Relaxed structures from a DFT study of Y on Ga's site at the threading screw (c-type) dislocation in GaN (P63mc)

They can include metastable forms and reference structures, such as a clean host or a free molecule. Learned potentials proposed many of the starting structures, and made any amorphous part.

The defect in the dipole's cell (Ga335N336Y, charge -2), relaxed in r2SCAN:
672
Lattice="17.5781 -19.2567 2.5678 20.6375 19.2567 -2.5087 0 0 10.3674" pbc="T T T"
N 16.966 10.52 -1.316
N 23.304 10.579 -1.3
N 15.383 13.279 -1.347
N 24.889 13.342 -1.284
N 20.134 10.552 -1.23
N 18.54 13.309 -1.162
N 21.713 13.331 -1.145
N 23.284 16.1 -0.975
Ga 13.748 8.685 -0.9
Ga 26.514 8.746 -0.899
N 20.105 16.087 -0.921
Ga 15.344 11.438 -0.77
Ga 15.344 5.938 -0.65
Ga 24.905 6.017 -0.699
Ga 16.941 8.692 -0.669
Ga 23.319 8.743 -0.67
Ga 24.917 11.488 -0.73
Ga 20.131 8.717 -0.591
Ga 18.53 11.459 -0.597
Ga 21.721 11.479 -0.586
Ga 18.543 5.955 -0.507
Ga 21.731 5.979 -0.521
Ga 16.925 14.212 -0.532
Ga 23.31 14.229 -0.496
Ga 23.328 3.244 -0.374
Ga 20.113 14.219 -0.436
Ga 16.958 3.205 -0.327
Ga 20.15 3.219 -0.289
N 4.243 3.239 -0.238
Ga 18.494 16.964 -0.205
Ga 21.686 16.969 -0.203
Ga 12.199 0.459 0.025
Ga 15.392 0.463 -0.008
Ga 18.582 0.466 -0.003
Ga 21.763 0.481 -0.009
N 32.843 3.273 -0.011
N 7.489 3.223 0.07
N 9.261 0.385 0.242
Ga 2.621 2.289 0.246
Ga 23.408 -2.258 0.357
Ga 5.818 2.283 0.366
Ga 34.451 2.276 0.4
Ga 13.831 -2.282 0.484
N 9.046 5.935 0.513
N 31.223 5.983 0.455
Ga 26.602 -2.215 0.579
Ga 31.288 2.307 0.625
N 29.567 3.22 0.563
N 10.615 8.681 0.708
N 29.651 8.748 0.723
N 29.785 -5.979 0.841
Ga 24.996 -5.004 0.774
N 8.948 -3.137 0.782
N 10.735 3.201 0.817
Ga 32.871 5.039 0.838
N 7.427 -5.911 0.922
Ga 12.246 -5.017 0.91
Ga 10.635 -2.241 0.943
Ga 9.044 2.379 0.882
Ga 7.385 5.024 0.884
N 28.053 5.984 0.898
N 12.218 5.926 0.982
Ga 10.65 -7.76 1.139
Ga 26.569 -7.789 1.086
N 13.79 8.672 1.055
N 26.477 8.747 1.056
Ga 28.146 -5.011 1.189
N 31.377 -3.192 1.165
Ga 8.98 7.765 1.16
N 15.387 11.418 1.179
N 24.892 11.507 1.225
N 5.809 -3.156 1.325
N 26.485 3.189 1.288
Ga 29.699 5.011 1.272
N 15.371 5.904 1.306
N 24.891 5.971 1.254
N 16.963 8.67 1.283
N 23.304 8.732 1.283
Ga 9.061 -4.977 1.366
N 13.8 3.125 1.442
Ga 10.578 5.012 1.401
N 18.552 5.922 1.447
N 21.727 5.948 1.433
N 20.134 8.704 1.362
N 18.548 11.458 1.356
N 21.717 11.485 1.367
N 16.966 14.219 1.419
Ga 7.474 -7.759 1.496
Ga 29.737 -7.805 1.47
Ga 12.16 7.77 1.55
Ga 28.109 7.81 1.527
N 20.128 14.238 1.517
N 23.301 14.258 1.458
N 34.507 -3.175 1.561
Ga 29.711 -2.337 1.633
N 16.975 3.155 1.629
N 23.334 3.181 1.583
Ga 31.33 -5.046 1.719
N 7.159 -0.367 1.675
N 28.207 0.304 1.665
N 20.157 3.172 1.667
Ga 13.757 10.515 1.669
Ga 26.517 10.575 1.712
N 18.536 16.996 1.745
Ga 5.87 -5.024 1.79
N 4.157 -0.387 1.821
N 29.533 -0.307 1.754
Ga 28.126 2.256 1.753
Ga 26.528 5.063 1.781
Ga 24.926 7.819 1.835
N 21.704 17.004 1.751
Ga 7.39 -2.249 1.898
N 1.013 -0.405 1.876
N 32.861 -0.381 1.923
N 15.42 0.388 1.948
N 21.79 0.418 1.948
N 25.012 0.392 1.901
Ga 13.751 5.015 1.876
Ga 15.348 7.766 1.852
Ga 16.95 10.513 1.911
Ga 23.327 10.567 1.929
Ga 15.359 13.247 1.874
Ga 24.92 13.325 1.943
N 36.051 -0.407 1.956
N 12.254 0.285 1.98
N 18.598 0.412 1.953
Ga 18.547 7.78 2.003
Ga 21.738 7.803 1.998
Ga 20.135 10.545 2
Ga 12.228 2.213 2.06
Ga 16.953 5.031 2.1
Ga 23.343 5.055 2.062
Ga 18.53 13.288 2.069
Ga 21.722 13.308 2.084
Ga 4.236 -2.276 2.201
N 20.219 -2.33 2.25
Ga 32.879 -2.289 2.206
Ga 24.956 2.296 2.23
N 2.609 2.353 2.203
Ga 20.151 5.043 2.155
N 15.401 -16.014 2.318
N 18.607 -16.018 2.265
N 17.025 -2.339 2.275
N 23.425 -2.335 2.316
Ga 8.803 0.341 2.32
Ga 15.385 2.281 2.318
N 5.796 2.378 2.315
Ga 20.108 16.049 2.308
Ga 23.309 16.063 2.252
N 13.842 -2.362 2.436
Ga 18.573 2.293 2.39
Ga 21.765 2.302 2.374
N 34.42 2.347 2.363
N 17.001 -13.281 2.509
N 20.209 -13.284 2.52
N 18.621 -5.07 2.482
N 21.819 -5.067 2.526
N 18.609 -10.545 2.61
N 17.016 -7.806 2.631
N 20.216 -7.807 2.617
N 15.424 -5.077 2.585
N 26.658 -2.377 2.559
Ga 2.585 0.463 2.607
Ga 5.707 0.473 2.598
N 31.189 2.503 2.574
N 13.798 -13.264 2.654
N 23.42 -13.296 2.701
N 15.407 -10.539 2.685
N 21.814 -10.549 2.69
N 25.015 -5.066 2.73
Ga 17.017 -0.456 2.696
Ga 26.638 -0.459 2.726
Ga 20.203 -0.448 2.688
Ga 23.407 -0.437 2.691
Ga 37.629 0.454 2.694
Ga 31.349 0.605 2.721
Ga 17.003 -16.97 2.818
N 13.815 -7.807 2.796
N 23.415 -7.808 2.756
Ga 13.851 -0.461 2.755
Ga 34.441 0.439 2.758
N 8.957 2.265 2.839
N 7.412 5.049 2.837
N 32.843 5.105 2.793
N 25.012 -10.564 2.924
N 12.198 -10.523 2.905
N 12.235 -5.085 2.862
N 10.682 -2.419 2.903
N 26.601 -7.82 3.041
Ga 18.629 -3.2 2.972
Ga 21.821 -3.189 3
Ga 4.188 3.209 2.989
Ga 15.409 -14.223 3.131
Ga 18.598 -14.221 3.069
N 10.609 -7.759 3.096
N 28.203 -5.094 3.147
Ga 15.452 -3.209 3.067
Ga 10.719 -0.534 3.112
N 9.021 7.743 3.118
Ga 21.784 -14.223 3.158
Ga 17.012 -11.469 3.241
Ga 20.198 -11.467 3.246
Ga 17.035 -5.957 3.203
Ga 20.218 -5.95 3.179
Ga 25.022 -3.174 3.168
Ga 32.84 3.212 3.237
N 29.621 5.066 3.234
Ga 15.433 -8.713 3.343
Ga 18.616 -8.711 3.258
Ga 21.799 -8.709 3.325
Ga 23.4 -5.945 3.306
N 9.009 -4.983 3.327
Ga 7.366 3.171 3.283
Ga 13.826 -11.459 3.386
Ga 23.379 -11.474 3.41
N 29.784 -7.831 3.424
Ga 13.857 -5.969 3.385
Ga 12.306 -3.237 3.368
N 10.62 4.955 3.363
Ga 24.974 -8.722 3.543
N 7.429 -7.742 3.453
N 29.9 -2.457 3.51
N 12.198 7.723 3.508
N 28.062 7.821 3.482
Ga 12.237 -8.699 3.568
Ga 26.563 -5.968 3.608
N 13.795 10.475 3.626
Ga 10.643 -11.463 3.669
Ga 10.654 -5.927 3.728
N 31.406 -5.091 3.668
N 5.84 -4.973 3.749
Ga 28.205 -3.264 3.729
N 27.929 2.282 3.711
N 26.446 5.075 3.729
Ga 8.97 5.908 3.738
Ga 31.279 5.956 3.679
N 26.484 10.582 3.667
Ga 29.614 3.219 3.822
N 13.794 4.969 3.833
N 15.38 7.735 3.808
N 24.888 7.822 3.787
N 15.45 13.163 3.824
Ga 9.06 -8.687 3.896
Ga 28.147 -8.734 3.882
N 7.426 -2.168 3.857
Ga 10.563 8.666 3.937
Ga 29.699 8.731 3.95
N 16.996 10.475 3.864
N 23.31 10.572 3.882
N 24.893 13.339 3.899
Ga 9.077 -3.161 3.987
N 12.238 2.169 4.005
Ga 10.558 3.124 4.009
N 23.303 5.038 4.014
N 18.565 7.754 3.956
N 21.726 7.792 3.951
N 20.145 10.541 3.953
N 18.561 13.288 4.022
N 21.722 13.325 4.038
Ga 29.758 -5.991 4.056
Ga 7.473 -5.923 4.149
N 32.962 -2.265 4.147
N 16.969 4.996 4.054
N 20.143 5.015 4.108
Ga 28.102 5.985 4.125
N 4.248 -2.23 4.157
N 24.864 2.267 4.179
Ga 12.15 5.91 4.21
N 23.29 16.098 4.208
N 15.383 2.238 4.272
N 18.561 2.257 4.344
N 21.727 2.267 4.326
Ga 13.749 8.66 4.285
Ga 26.517 8.74 4.284
N 20.12 16.08 4.263
Ga 29.857 -0.68 4.404
Ga 15.377 11.362 4.417
Ga 31.375 -3.279 4.504
Ga 5.888 -3.171 4.549
N 5.844 0.534 4.53
Ga 26.491 3.274 4.498
Ga 15.346 5.928 4.534
Ga 24.914 6.002 4.482
Ga 16.954 8.663 4.517
Ga 23.324 8.736 4.512
Ga 24.92 11.485 4.453
N 20.164 -0.488 4.641
N 23.319 -0.492 4.642
N 2.638 0.503 4.558
N 37.664 0.494 4.644
N 31.486 0.782 4.614
Ga 20.138 8.709 4.592
Ga 18.541 11.443 4.585
Ga 21.727 11.474 4.597
Ga 16.939 14.178 4.641
N 13.779 -0.51 4.711
N 16.982 -0.494 4.651
N 26.411 -0.53 4.67
N 34.473 0.478 4.691
Ga 13.743 3.187 4.666
Ga 18.549 5.945 4.677
Ga 21.736 5.973 4.662
Ga 20.121 14.213 4.745
Ga 23.314 14.227 4.686
N 16.992 -16.913 4.776
Ga 34.497 -3.216 4.786
Ga 23.332 3.235 4.809
N 18.608 -3.227 4.928
Ga 7.5 -0.403 4.913
Ga 28.017 0.522 4.878
N 4.242 3.24 4.946
Ga 16.958 3.201 4.857
Ga 20.152 3.214 4.895
N 18.598 -14.173 5.024
N 15.399 -3.229 5.023
N 21.816 -3.227 4.958
Ga 18.506 16.959 4.972
Ga 21.693 16.969 4.978
N 15.398 -14.174 5.087
N 21.794 -14.17 5.111
N 20.219 -5.964 5.134
N 25.029 -3.239 5.13
Ga 1.039 -0.456 5.103
Ga 4.246 -0.447 5.053
N 10.464 -0.406 5.094
Ga 24.902 0.496 5.125
N 17.005 -11.437 5.195
N 20.206 -11.439 5.2
N 18.613 -8.701 5.212
N 17.012 -5.962 5.158
Ga 32.756 -0.497 5.218
Ga 36.052 -0.463 5.187
Ga 12.199 0.457 5.209
Ga 15.391 0.461 5.176
Ga 18.579 0.464 5.18
Ga 21.755 0.474 5.173
N 32.848 3.315 5.193
N 13.805 -11.424 5.34
N 15.408 -8.694 5.297
N 21.815 -8.709 5.28
N 13.8 -5.954 5.341
N 23.423 -5.973 5.263
N 12.171 -3.2 5.331
N 7.489 3.224 5.254
N 23.404 -11.46 5.365
N 9.261 0.386 5.425
Ga 2.618 2.289 5.43
Ga 15.388 -16.061 5.548
Ga 18.582 -16.052 5.493
N 12.2 -8.685 5.525
N 25.007 -8.741 5.5
Ga 17.018 -2.285 5.504
Ga 20.211 -2.281 5.478
Ga 23.406 -2.268 5.542
N 10.604 -11.439 5.625
N 26.605 -6.013 5.567
Ga 5.817 2.284 5.55
Ga 34.431 2.252 5.579
N 31.224 6.004 5.639
Ga 17 -13.303 5.739
Ga 20.184 -13.298 5.749
N 10.592 -5.922 5.687
Ga 18.62 -5.033 5.712
N 28.233 -3.318 5.676
Ga 13.831 -2.283 5.668
N 9.047 5.939 5.698
Ga 18.604 -10.544 5.841
N 28.183 -8.776 5.839
Ga 20.208 -7.787 5.847
Ga 15.432 -5.035 5.815
Ga 21.809 -5.029 5.755
Ga 26.601 -2.277 5.778
Ga 31.28 2.392 5.842
N 29.543 3.282 5.766
Ga 13.821 -13.291 5.881
Ga 23.367 -13.31 5.928
Ga 15.422 -10.54 5.916
Ga 21.789 -10.546 5.919
N 9.018 -8.68 5.852
Ga 17.022 -7.787 5.862
N 10.616 8.689 5.893
N 29.65 8.758 5.907
Ga 13.835 -7.785 6.025
Ga 23.392 -7.79 5.985
N 29.785 -6.055 6.016
Ga 24.991 -5.027 5.96
N 8.948 -3.138 5.965
N 30.622 -1.17 5.966
N 10.736 3.203 6.001
Ga 32.878 5.07 6.039
Ga 12.235 -10.536 6.132
N 7.428 -5.912 6.105
Ga 12.246 -5.018 6.094
Ga 10.635 -2.241 6.126
Ga 9.044 2.381 6.067
Ga 7.386 5.026 6.069
N 28.039 6.012 6.08
Ga 24.972 -10.569 6.153
N 12.218 5.929 6.167
N 13.789 8.678 6.241
N 26.471 8.76 6.239
Ga 10.649 -7.762 6.322
Ga 26.56 -7.816 6.274
Ga 8.981 7.77 6.346
Ga 28.144 -5.093 6.391
N 31.532 -3.522 6.431
N 26.419 3.264 6.447
N 24.87 6 6.435
N 15.388 11.421 6.372
N 24.89 11.512 6.408
Ga 9.061 -4.978 6.549
N 5.811 -3.157 6.508
Ga 29.691 5.061 6.463
N 15.37 5.906 6.491
N 16.962 8.671 6.47
N 20.13 8.707 6.546
N 23.296 8.742 6.465
N 18.547 11.457 6.54
N 13.799 3.127 6.626
Ga 10.578 5.014 6.586
N 18.548 5.925 6.631
N 21.717 5.956 6.616
N 21.715 11.488 6.55
N 16.967 14.215 6.601
N 23.3 14.259 6.642
Ga 29.73 -7.86 6.651
Ga 7.474 -7.761 6.679
N 34.554 -3.219 6.739
Ga 29.85 -2.604 6.712
Ga 12.16 7.773 6.735
Ga 28.104 7.829 6.712
N 20.128 14.237 6.7
N 16.971 3.157 6.813
N 23.31 3.201 6.765
Ga 31.384 -5.272 6.942
N 7.161 -0.366 6.859
N 28.128 0.48 6.851
Ga 28.04 2.352 6.926
N 20.148 3.177 6.85
Ga 13.752 10.523 6.855
Ga 26.515 10.583 6.896
N 18.54 16.994 6.931
N 21.706 17.005 6.934
Ga 5.871 -5.025 6.974
N 4.162 -0.387 7.004
Ga 26.504 5.105 6.96
Ga 15.345 7.769 7.037
Ga 24.917 7.837 7.019
Ga 7.392 -2.249 7.082
N 1.027 -0.406 7.058
N 32.949 -0.442 7.127
N 36.088 -0.413 7.14
N 15.417 0.389 7.132
N 18.59 0.413 7.136
N 21.767 0.425 7.131
N 24.928 0.437 7.078
Ga 13.75 5.017 7.06
Ga 16.949 10.515 7.1
Ga 23.323 10.574 7.113
Ga 15.362 13.253 7.073
Ga 24.92 13.328 7.127
N 12.253 0.286 7.164
Ga 12.227 2.214 7.243
Ga 23.332 5.07 7.244
Ga 18.545 7.782 7.189
Ga 21.733 7.809 7.182
Ga 20.134 10.547 7.184
Ga 16.951 5.032 7.284
Ga 20.146 5.047 7.339
Ga 18.531 13.287 7.25
Ga 21.721 13.309 7.268
N 18.603 -16.02 7.449
Ga 4.24 -2.276 7.384
N 20.216 -2.329 7.434
Ga 32.914 -2.333 7.351
Ga 24.933 2.334 7.409
N 2.611 2.354 7.386
Ga 23.31 16.063 7.436
N 15.39 -16.021 7.504
N 17.024 -2.338 7.459
N 23.42 -2.321 7.501
Ga 8.804 0.343 7.504
Ga 15.383 2.281 7.502
N 34.421 2.344 7.538
N 5.798 2.38 7.499
Ga 20.112 16.047 7.489
N 13.842 -2.361 7.619
Y 30.651 0.163 7.639
Ga 18.568 2.295 7.573
Ga 21.754 2.308 7.555
N 16.999 -13.283 7.694
N 20.209 -13.283 7.704
N 18.622 -5.069 7.666
N 21.822 -5.064 7.711
N 26.65 -2.311 7.735
N 13.804 -13.251 7.836
N 18.61 -10.545 7.794
N 17.018 -7.805 7.815
N 20.218 -7.805 7.801
N 15.425 -5.076 7.768
Ga 26.598 -0.368 7.769
Ga 2.593 0.464 7.789
Ga 5.711 0.474 7.781
N 31.156 2.432 7.816
N 23.421 -13.292 7.886
N 15.411 -10.534 7.869
N 21.816 -10.546 7.874
N 23.42 -7.8 7.941
N 25.024 -5.043 7.917
Ga 13.85 -0.461 7.939
Ga 17.013 -0.455 7.88
Ga 20.192 -0.446 7.872
Ga 23.378 -0.425 7.879
Ga 34.445 0.427 7.889
Ga 37.645 0.454 7.872
Ga 16.995 -16.974 8.002
N 13.817 -7.804 7.979
N 12.235 -5.083 8.046
N 8.959 2.268 8.024
N 7.416 5.054 8.022
N 32.84 5.091 7.986
N 25.017 -10.553 8.11
N 12.201 -10.516 8.088
N 10.681 -2.418 8.086
N 26.612 -7.79 8.231
Ga 18.629 -3.2 8.156
Ga 21.821 -3.186 8.182
Ga 4.19 3.211 8.172
Ga 15.405 -14.227 8.315
Ga 18.597 -14.222 8.253
Ga 21.785 -14.221 8.342
N 10.609 -7.756 8.28
Ga 15.451 -3.208 8.251
Ga 25.032 -3.143 8.343
Ga 10.718 -0.534 8.296
N 9.027 7.754 8.303
Ga 17.013 -11.469 8.425
Ga 20.2 -11.465 8.43
Ga 18.618 -8.71 8.442
Ga 17.036 -5.956 8.387
Ga 20.221 -5.949 8.363
N 28.229 -5.01 8.352
Ga 32.81 3.162 8.394
N 29.618 5.101 8.421
Ga 15.435 -8.71 8.527
Ga 21.804 -8.704 8.509
Ga 23.409 -5.934 8.489
N 9.009 -4.982 8.51
Ga 7.368 3.174 8.467
N 10.622 4.961 8.547
Ga 13.83 -11.45 8.571
Ga 23.383 -11.468 8.595
N 29.783 -7.814 8.611
N 7.428 -7.737 8.636
Ga 13.857 -5.968 8.569
Ga 12.305 -3.236 8.551
Ga 24.983 -8.706 8.728
N 29.949 -2.191 8.709
N 12.201 7.737 8.692
N 28.058 7.833 8.668
Ga 12.239 -8.693 8.752
Ga 26.582 -5.923 8.793
N 13.788 10.509 8.809
Ga 10.644 -11.447 8.853
Ga 10.655 -5.925 8.912
N 31.402 -5.099 8.893
N 5.839 -4.971 8.932
Ga 28.252 -3.114 8.869
N 27.914 2.412 8.873
N 26.436 5.106 8.915
Ga 8.973 5.916 8.921
Ga 31.287 5.961 8.862
N 26.481 10.587 8.851
N 7.426 -2.167 9.04
Ga 29.658 3.247 8.969
N 13.794 4.975 9.017
N 15.375 7.749 8.991
N 24.882 7.835 8.973
Ga 9.059 -8.68 9.08
Ga 28.149 -8.723 9.07
N 18.552 7.77 9.141
N 21.719 7.8 9.135
Ga 10.569 8.687 9.12
Ga 29.7 8.734 9.134
Ga 9.077 -3.16 9.171
N 12.239 2.172 9.188
Ga 10.56 3.129 9.193
N 16.966 5.003 9.238
N 23.297 5.049 9.199
Ga 29.738 -5.97 9.257
Ga 7.473 -5.92 9.333
N 32.99 -2.255 9.335
N 4.249 -2.229 9.34
N 20.138 5.023 9.292
Ga 28.1 5.997 9.311
N 24.869 2.297 9.365
Ga 12.151 5.92 9.393
N 15.384 2.241 9.456
N 18.56 2.26 9.527
N 21.727 2.273 9.509
Ga 31.361 -3.243 9.578
Ga 5.888 -3.17 9.733
N 2.643 0.504 9.742
N 5.846 0.534 9.713
Ga 26.474 3.322 9.706
N 16.985 -0.492 9.835
N 20.171 -0.483 9.827
N 23.339 -0.475 9.836
N 26.461 -0.447 9.768
N 37.682 0.498 9.828
Ga 27.998 0.667 9.785
Ga 13.744 3.191 9.849
N 13.78 -0.508 9.895
N 34.542 0.514 9.854
N 16.994 -16.912 9.96
Ga 34.505 -3.224 9.969
N 31.453 0.614 9.959
N 18.61 -3.225 10.111
N 21.82 -3.22 10.14
Ga 7.501 -0.403 10.097
N 18.599 -14.171 10.208
N 15.4 -3.228 10.207
Ga 4.249 -0.447 10.238
Ga 29.942 -0.439 10.196
N 15.398 -14.175 10.27
N 21.796 -14.167 10.295
N 17.013 -5.961 10.342
N 20.222 -5.961 10.317
N 25.045 -3.202 10.308
Ga 1.05 -0.458 10.288
Ga 32.944 -0.45 10.29
N 10.464 -0.406 10.278
Ga 24.934 0.512 10.296
N 17.006 -11.437 10.379
N 20.208 -11.436 10.383
N 18.614 -8.7 10.396
N 23.432 -5.959 10.446
Ga 36.089 -0.468 10.364
N 23.408 -11.453 10.549
N 13.804 -11.429 10.526
N 15.409 -8.695 10.481
N 21.82 -8.703 10.463
N 13.801 -5.953 10.525
N 12.171 -3.199 10.515
Ga 15.381 -16.064 10.725
Ga 18.583 -16.05 10.676
N 12.201 -8.684 10.708
N 25.017 -8.725 10.683
N 26.622 -5.97 10.748
Ga 17.019 -2.284 10.688
Ga 20.213 -2.278 10.661
N 10.607 -11.433 10.81
N 28.269 -3.195 10.831
Ga 16.999 -13.303 10.921
Ga 20.185 -13.296 10.932
N 10.592 -5.921 10.871
Ga 18.622 -5.032 10.895
Ga 21.812 -5.024 10.939
Ga 18.605 -10.543 11.024
N 9.018 -8.677 11.036
N 28.195 -8.746 11.025
Ga 17.023 -7.787 11.046
Ga 20.21 -7.784 11.031
Ga 15.433 -5.035 10.999
Ga 13.818 -13.301 11.065
Ga 23.369 -13.305 11.111
Ga 15.421 -10.542 11.099
Ga 21.792 -10.542 11.102
Ga 13.836 -7.784 11.209
Ga 23.397 -7.781 11.168
Ga 24.976 -10.558 11.336
Ga 12.237 -10.534 11.316
